Computed values

the reaction Al(N(CH3)2)2Br* → Al(N(CH3)2)2* + Br* on Al-terminated γ-TiAl(110) was studied in r²SCAN+rVV10//rev-vdW-DF2 (remark: this method puts whole depositions too far uphill; the slab's lower magnetic state isn't used), where its reaction energy with each species adsorbed separately equals 0.31 eV. Se on a lattice site paired with interstitial H in diamond cubic silicon (spin state with total moment 0 μB for defect charge +1 and 1 μB for defect charge 0) was studied in DD-r²SCAN (remark: depends on the cell's size; such values missed their lab check), where its emission bandwidth at 0 K for hole capture by a center of charge 0 equals 0.07 eV. Within B3LYP-D4/C-PCM, the intermediate in the aqueous cleavage of the Si-O bond of Si(CH2SiH3)(OH)2-OSiH3 (a cluster model of a low-k film or a silane's monolayer) by acid hydrolysis with H3O⁺ (3 further explicit waters, etchant at 1 mol/L, associative path; at this point: adduct) is found to have a Si–O(leaving group) distance of 1.956 angstrom. The reaction Si-H + HF → Si-F + H2 of one molecule with one Si-H bond in hydrogenated amorphous silicon, with 10% H (modelled as H12Si108) (at one 1.49 Å bond picked for a low transition state, with the attacked Si bonded to H at 1.49, H at 1.49, Si at 2.30 and Si at 2.30 Å, and the leaving H to Si at 1.49 Å, the 1st of 2 such) was studied in rev-vdW-DF2 on r²SCAN+rVV10 geometries (remark: the same calculation in r2SCAN+rVV10 missed its lab check on reaction energies; a learned potential made the glass; some cells of the glass have a lower form), where its energy change on reaction (starting from the free gas and the empty glass, by-product lost to the gas phase, negative if energetically favoured) equals -0.94 eV.